DFT results

[ωB97X-D3(BJ)] gaseous Ge(CH2SiMe3)Cl3⁺, doublet, cation of: trichloro(trimethylsilylmethyl)germane: largest Cl-Ge-Cl angle = 112 degrees
[ωB97X-D3(BJ)] gaseous Ge(tBu)Cl3⁻, doublet, anion of: (tert-butyl)trichlorogermane: largest Cl-Ge-Cl angle = 145 degrees